First-principles data

According to r2SCAN+rVV10, the band of the bend of OH bonded to two Hf (the 3rd highest in wavenumber of 3 such; 3 modes per cell) at the reacting site before the step O-H* + O-HfCl3* → (O)2HfCl2* + HCl (earlier: HfCl4 binds at O-H and loses Cl as HCl; one surface proton had also moved) on hydroxylated m-HfO2(001) with 7.6 bridging OH/nm² (1.1 nm² per periodic cell) (remark: such values missed their lab check in r2SCAN+rVV10) has an intensity-weighted ⟨ν̃_harm⟩ of 753 cm-1 and a harmonic wavenumber after deuteration (H → D) of 568 cm-1.
According to G0W0@ωB97X-D3(BJ)//ωB97X-D3(BJ), gaseous ZnCl2(AsH3) (name: (arsine)dichlorozinc) (remark: not checked against measurements) has an IE of occupied level 2, numbered from the top with degenerate levels merged of 11.0 eV, an IE of occupied level 3, numbered from the top with degenerate levels merged of 11.4 eV, an IE of occupied level 4, numbered from the top with degenerate levels merged of 12.0 eV, an IE of occupied level 5, numbered from the top with degenerate levels merged of 13.8 eV, an IE of occupied level 6, numbered from the top with degenerate levels merged of 14.8 eV and an IE of occupied level 7, numbered from the top with degenerate levels merged of 17.8 eV.
According to r2SCAN+rVV10 with HSE06 band edges, Mn in an interstitial position (Mn_{i}) in Ge4Se3S (#2) (ordered phase of the alloy) (remark: a lower state may be missing) has a zero-phonon line (ZPL) for electron capture at q = +2 of 0.79 eV.
At the G0W0@ωB97X-D3(BJ)//ωB97X-D3(BJ) level, gaseous NiMe2(cod) (name: (1,5-cyclooctadiene)dimethylnickel) (remark: not checked against measurements) shows an IE of occupied level 25, numbered from the top with degenerate levels merged of 20.8 eV, an IE of occupied level 26, numbered from the top with degenerate levels merged of 22.0 eV, an IE of occupied level 27, numbered from the top with degenerate levels merged of 22.7 eV, an IE of occupied level 28, numbered from the top with degenerate levels merged of 24.9 eV and an IE of occupied level 29, numbered from the top with degenerate levels merged of 26.5 eV.